First-principles data

compound & system & functional & remark & ground-state IAO charge of Hf [e] \\
\hline
HfO$_2$ layer on the (0001) surface of GaN & Hf atom (bonded to 4 O at 1.96 to 2.18 Å and 2 N at 2.29 to 2.53 Å; 1.0 Å into the amorphous HfO2 from the interface at the N face (000-1) of GaN) in a stack & HSE06 & one small model of the interface & 1.58 \\
interface model of monoclinic HfO$_2$(001) on a-SiO$_2$ & Hf atom (bonded to 6 O at 2.10 to 2.52 Å and 1 Hf at 3.81 Å; 1.9 Å from the defect's centre; 1.4 Å into the monoclinic HfO2 from the interface) at an O vacancy (charge -1; spin moment 1 μB; 1.5 Å into the monoclinic HfO2 from the interface) in a stack & HSE06 & one small model of the interface & 1.05 \\
o-phase Hf$_{0.5}$Zr$_{0.5}$O$_2$(100) on an amorphous SiO$_2$ layer & Hf atom (bonded to 7 O at 2.05 to 2.27 Å; 2.7 Å from the defect's centre; 4.0 Å into the orthorhombic Hf0.5Zr0.5O2 from the interface) at interstitial H (charge +1; 4.0 Å into the orthorhombic Hf0.5Zr0.5O2 from the interface) in a stack & HSE06 & one small model of the interface; the alloy is an ordered stand-in & 1.53 \\
HfO$_2$ on Si(110) with an interfacial SiO$_2$ layer & Hf atom (bonded to 6 O at 2.01 to 2.20 Å; 5.0 Å into the amorphous HfO2 from the SiO2/HfO2 interface nearest the channel's upper face) in a stack & HSE06 & one small model of the interface & 1.56 \\